{"formula": "H-terminated Ge(100)-(2×1) (one H per dimer atom)", "case": "etch step (*Ge)Ge(OH)3 + H2O(g) → *GeH + Ge(OH)4(g) (H2O breaking the last Ge-Ge back bond; once the site has reacted with 2 H2O), periodic slab with a lateral area of 1.28 nm²", "xc": "r2SCAN+rVV10", "remark": "this method missed its lab check on barriers", "activation barrier relative to the adsorbed reactants [eV]": 1.62, "relative TS energy (separated reactants = 0) [eV]": 1.12}
{"formula": "silicon (amorphous, hydrogenated, 10 at.% H, cell formula H₁₂Si₁₀₈)", "case": "reaction Si-Si + HCl → Si-Cl + H-Si of one molecule with one Si-Si bond, one site selected for a low TS, d(Si–Si) = 2.29 Å, neighbors: 4 Si (attacked atom), 4 Si (leaving atom), angles to the bond at the leaving atom = 62°, 111°, 138°", "xc": "PBE0-D3(BJ) on r2SCAN+rVV10 geometries", "remark": "barely checked against measurements; a learned potential made the glass; probably about 0.2 eV too low, to judge by coupled cluster on molecules; the attacked bond doesn't fully break", "E_act with respect to the molecule's most favorable state next to the bond [eV]": 0.18}
{"formula": "α-quartz SiO2(10-10) with 7.6 vicinal silanols per nm²", "case": "etch step (*O)SiF3 + HF(g) + H2O(g) → *OH + H2O(g) + SiF4(g) (HF breaking the last Si-O back bond, with H2O as the proton's relay; once the site has reacted with 2 HF), 1.31 nm² cell", "xc": "HSE06-D3(BJ)//r2SCAN+rVV10 with a CCSD(T) cluster correction", "remark": "r2SCAN+rVV10 missed its lab check on barriers; a higher saddle may lie on the way; a lower path may exist; the saddle covers only a later part of the step", "activation barrier relative to the adsorbed reactants [eV]": 1.51, "relative TS energy (separated reactants = 0) [eV]": 0.39}
{"formula": "adsorbate-free GaN(101̄0)", "case": "reaction Ga(CH3)3(g) → Ga(CH3)2* + CH3* (dissociative adsorption; Ga(CH3)2 goes to the N atom and CH3 to the Ga atom) at two top atoms that face each other across a trough (bare Ga and bare N), 1.32 nm² slab cell", "xc": "ωB97M-V//r2SCAN+rVV10", "remark": "r2SCAN+rVV10 missed its lab check on barriers", "activation barrier relative to the adsorbed state [eV]": 0.03, "saddle-point energy relative to the separated reactants [eV]": -1.72, "reverse activation energy [eV]": 0.35}
{"formula": "HfSiO₄ (amorphous)", "case": "reaction Si-O + NH3 → Si-NH2 + H-O of one molecule with one Si-O bond, mean value for 3 representative bonds", "xc": "r2SCAN on r2SCAN+rVV10 geometries", "remark": "barely checked against measurements; a learned potential made the glass; probably about 0.2 eV too low, to judge by coupled cluster on molecules; the search is unsure in glasses with a metal; at some sites the attacked bond doesn't fully break; the search may have missed a lower form; includes the molecule's move from another atom, where it may react more easily; at some sites a higher saddle may lie on the way", "E_act with respect to the molecule's most favorable state next to the bond [eV]": 2.42}
{"formula": "CuCl(110) slab", "case": "ligand transfer Cl* + Si(CH3)3(NMe2) → NMe2* + SiCl(CH3)3, which hands NMe2 to a top Cu atom (originally bonded to 3 Cl), lateral cell area of 1.60 nm²", "xc": "HSE06-D3(BJ)//r2SCAN+rVV10", "remark": "r2SCAN+rVV10 missed its lab check on barriers; the whole slab distorted, so it may not be the real surface", "activation barrier relative to the adsorbed state [eV]": 2.26, "transition-state energy vs. reactants at infinite separation [eV]": 1.35, "Ea,rev (from the adsorbed products) [eV]": 0.03}
{"formula": "H/Si(111) at a coverage of one H on every top-layer Si atom", "case": "etch step (*Si)3Si• + IF5(g) → (*Si)3SiF + IF4(g) (the dangling bond taking F from IF5), periodic slab with a lateral area of 1.15 nm²", "xc": "HSE06-D3(BJ)//r2SCAN+rVV10 with a ωB97M-V cluster correction", "remark": "r2SCAN+rVV10 missed its lab check on barriers; semilocal DFT tends to lower or remove radicals' barriers", "activation barrier relative to the adsorbed reactants [eV]": 0.27, "relative TS energy (separated reactants = 0) [eV]": 0.04}
{"formula": "F-terminated m-HfO₂(1̄11) (18.3 F nm⁻²)", "case": "ligand transfer F* + B(OCH3)3 → OCH3* + BF(OCH3)2, which hands OCH3 to a top Hf atom (originally bonded to 5 F and 3 O), lateral cell area of 1.31 nm²", "xc": "ωB97M-V//r2SCAN+rVV10", "remark": "r2SCAN+rVV10 missed its lab check on barriers; a higher saddle may lie on the way; the barrier may be largely the molecule's release from another site; the starting site has a lower form; the surface is metastable, as it has a lower form", "activation barrier relative to the adsorbed state [eV]": 1.00, "transition-state energy vs. reactants at infinite separation [eV]": -0.03}
{"formula": "bare wurtzite ZnO(10-10)", "case": "reaction WF5* → WF4* + F* (further dissociation; following WF6 → WF5* + F*; the grafted W is bonded to one O of the surface), 1.34 nm² cell", "xc": "rev-vdW-DF2//r2SCAN+rVV10", "remark": "not checked against measurements", "ΔE‡ (largest minimum-to-saddle-point energy rise) [eV]": 0.54, "backward barrier from an intermediate [eV]": 0.41}
{"formula": "a-ZrF₄", "case": "ligand transfer F* + SiHCl(CH3)2 → Cl* + SiHF(CH3)2, which hands Cl to a top Zr atom (originally bonded to 6 F), lateral cell area of 1.39 nm²", "xc": "rev-vdW-DF2//r2SCAN+rVV10", "remark": "r2SCAN+rVV10 missed its lab check on barriers; one site of one small amorphous model", "activation barrier relative to the adsorbed state [eV]": 0.71, "transition-state energy vs. reactants at infinite separation [eV]": 0.15, "Ea,rev (from the adsorbed products) [eV]": 0.80, "overall activation barrier including product desorption (maximum energy increase from any state to a subsequent one) [eV]": 0.71}
{"formula": "clean Si0.5Ge0.5(001)-2×1, strained to the lattice of Si (−2.0%)", "case": "reaction N (adatom) + Si (top layer) → N (top layer) + Si (adatom) (an adatom's exchange into the top layer), 2.36 nm² cell", "xc": "r2SCAN+rVV10", "remark": "not checked against measurements; a bare dimer is flat rather than buckled in some state; may be too high, as neighbouring dimers tilt alike at a saddle; one random arrangement of the alloy", "activation energy from an intermediate [eV]": 1.29, "backward barrier from an intermediate [eV]": 0.69}
{"formula": "AlN (101̄0) surface, OH:Al = 1:1 and H:N = 1:1 in the top layer, OH on Al and H on N", "case": "reaction O-H* + Ti(NMe2)4 → O-Ti(NMe2)3* + HNMe2 (first ligand exchange), 0.93 nm² slab cell", "xc": "ωB97M-V//r2SCAN+rVV10", "remark": "r2SCAN+rVV10 missed its lab check on barriers; a lower path may exist", "activation barrier relative to the adsorbed state [eV]": 0.28, "saddle-point energy relative to the separated reactants [eV]": -0.77, "effective energy barrier including the desorption step (largest climb from any state to any later state) [eV]": 0.28}
{"formula": "hydroxylated rutile SnO₂(110) with 4.7 terminal and 4.7 bridging OH groups per nm²", "case": "reaction O-ZnCl* + H2O → O-Zn(OH)* + HCl (co-reactant's ligand exchange; following O-H* + ZnCl2 → O-ZnCl* + HCl; the grafted Zn is bonded to one O and one OH of the surface), 1.29 nm² slab cell", "xc": "rev-vdW-DF2//r2SCAN+rVV10", "remark": "r2SCAN+rVV10 missed its lab check on barriers; a lower path may exist; no saddle was found; other bonds change too; sensitive to the slab's thickness", "activation barrier relative to the adsorbed state [eV]": 1.75}
{"formula": "otherwise H-covered InN(0001)", "case": "reaction GaCl(g) + NH2* → NH(GaHCl)* (insertion in a surface bond) at a surface In atom, H on three top atoms in four, a neighbouring In bears H, 1.30 nm² cell", "xc": "HSE06-D3(BJ)//r2SCAN+rVV10", "remark": "not checked against measurements; other bonds change too; the surface rearranged as it relaxed", "energy barrier measured from the start of the path [eV]": 3.03, "saddle-point energy relative to the separated reactants [eV]": 1.05, "reverse activation energy [eV]": 2.28}
{"formula": "otherwise H-covered 3C-SiC(001)-2×1", "case": "reaction BH3(g) → BH2* + H* (dissociative adsorption) at the two atoms of one dimer (bare Si and bare Si), 1.52 nm² slab cell", "xc": "r2SCAN+rVV10", "remark": "this method missed its lab check on barriers", "activation barrier relative to the adsorbed state [eV]": 0.19, "saddle-point energy relative to the separated reactants [eV]": -1.63, "reverse activation energy [eV]": 1.95}
{"formula": "a-Al₂O₃ surface, F surface density 7.2 nm⁻²", "case": "ligand transfer F* + AlCl3 → Cl* + AlFCl2, which hands Cl to a top Al atom (originally bonded to 2 O and 2 F), lateral cell area of 1.11 nm²", "xc": "r2SCAN+rVV10", "remark": "this method missed its lab check on barriers; one patch of a glass that a learned potential made; the barrier may be largely the molecule's release from another site; the surface is metastable, as it has a lower form", "activation barrier relative to the adsorbed state [eV]": 0.87, "transition-state energy vs. reactants at infinite separation [eV]": -1.14, "Ea,rev (from the adsorbed products) [eV]": 0.69, "overall activation barrier including product desorption (maximum energy increase from any state to a subsequent one) [eV]": 2.01}
{"formula": "amorphous La2Si2O7", "case": "reaction La-O + H2 → La-H + H-O of one molecule with one La-O bond, at the bond with the lowest transition state found", "xc": "PBE0-D3(BJ) on r2SCAN+rVV10 geometries", "remark": "barely checked against measurements; a learned potential made the glass; probably about 0.2 eV too low, to judge by coupled cluster on molecules; the search is unsure in glasses with a metal; the attacked bond doesn't fully break; includes the molecule's move from another atom, where it may react more easily", "E_act with respect to the molecule's most favorable state next to the bond [eV]": 0.35}
{"formula": "fluorinated monoclinic ZrO2(-111), with 18.0 F per nm²", "case": "ligand transfer F* + SiBr4 → Br* + SiFBr3, which hands Br to a top Zr atom (originally bonded to 5 F and 3 O), 1.33 nm² cell", "xc": "ωB97M-V//r2SCAN+rVV10", "remark": "r2SCAN+rVV10 missed its lab check on barriers; no saddle was found; the product has a lower form; the starting site has a lower form; the surface is metastable, as it has a lower form", "activation barrier relative to the adsorbed state [eV]": 1.19, "overall activation barrier including product desorption (maximum energy increase from any state to a subsequent one) [eV]": 1.19}
{"formula": "Si₀.₅Ge₀.₅(100)-(2×1) with one F per dimer atom", "case": "etch step F2(g) → F (on a further Ge) + F (on the site's own Ge), with none of the surface's bonds parted, though Si-Ge is stretched to 2.9 Å (the first reaction of F2 near the Ge-Si dimer bond of (*Ge)2(*SiF)GeF), lateral cell area of 1.22 nm²", "xc": "r2SCAN+rVV10", "remark": "this method missed its lab check on barriers; another bond may react more easily; no saddle was found; one random arrangement of the alloy", "energy barrier from the start of the reaction path [eV]": 0.00}
{"formula": "clean Ge(001)-(2×1) surface", "case": "reaction H2O(g) → OH* + H* (dissociative adsorption; OH goes to the Ge atom and H to the Sn atom) at the two atoms of one dimer (bare Ge and bare Sn), 2.56 nm² slab cell", "xc": "rev-vdW-DF2//r2SCAN+rVV10", "remark": "r2SCAN+rVV10 missed its lab check on barriers", "activation barrier relative to the adsorbed state [eV]": 1.21, "saddle-point energy relative to the separated reactants [eV]": 0.70, "reverse activation energy [eV]": 1.22}
{"formula": "clean (110) surface of W", "case": "reaction NMe2* → NMe* + CH3* (ligand's decomposition on a metal; following HNMe2 → NMe2* + H), 1.13 nm² slab cell", "xc": "r2SCAN+rVV10", "remark": "not checked against measurements", "barrier height [eV]": 1.35, "reverse activation energy [eV]": 2.96}
{"formula": "hydroxyl-terminated β-Ga₂O₃(010), 5.8 terminal OH and 5.8 bridging OH per nm²", "case": "reaction O-H* + O-GaCl2* → (O)2GaCl* + HCl (later ligand exchange; following O-H* + GaCl3 → O-GaCl2* + HCl; the grafted Ga is bonded to one O and two OH of the surface), 1.37 nm² slab cell", "xc": "HSE06-D3(BJ)//r2SCAN+rVV10", "remark": "r2SCAN+rVV10 missed its lab check on barriers; a lower path may exist; the saddle may be that of another motion", "barrier height [eV]": 1.46, "activation energy of the reverse reaction starting from the adsorbed products [eV]": 0.09, "effective energy barrier including the desorption step (largest climb from any state to any later state) [eV]": 1.77}
{"formula": "bare bixbyite Sc2O3(111)", "case": "ligand transfer O* + SO2Cl2 → O-SO2Cl* + Cl*, which hands Cl to a top Sc atom (originally bonded to 5 O), 1.67 nm² cell", "xc": "rev-vdW-DF2//r2SCAN+rVV10", "remark": "not checked against measurements; the ligand ends on another atom", "activation barrier relative to the adsorbed state [eV]": 0.58, "transition-state energy vs. reactants at infinite separation [eV]": -0.16, "reverse activation energy [eV]": 2.63, "largest cumulative energy rise between any state and a later one on the reaction pathway [eV]": 0.58}
{"formula": "bare GaAs(110)", "case": "reaction H2O → OH* + H* (dissociative adsorption), 1.35 nm² cell", "xc": "ωB97M-V//r2SCAN+rVV10", "remark": "r2SCAN+rVV10 missed its lab check on barriers", "activation barrier relative to the adsorbed state [eV]": 1.71, "saddle-point energy relative to the separated reactants [eV]": 0.78, "reverse activation energy [eV]": 0.81}